DFT results

- Re/1H-MoSe₂ monolayer with one upper-face Se monovacancy (one Re atom, no substrate), at the highest point of the minimum-energy path through the sheet: r²SCAN+rVV10 (remark: the top is a crossing of two electronic states) height above the sheet's mid-plane -2.91 Å, Bader charge of Re 0.47 e, Hirshfeld moment of Re 4.00 μB, net spin moment 3 μB, shortest Re-Se distance 2.43 Å, shortest Re-Mo distance 2.82 Å
- one Pb atom on free-standing monolayer 1H-MoTe2 with one Te vacancy in the upper face, where it lands from below: r²SCAN+rVV10 (remark: this method missed its lab check) height above the sheet's mid-plane -4.22 Å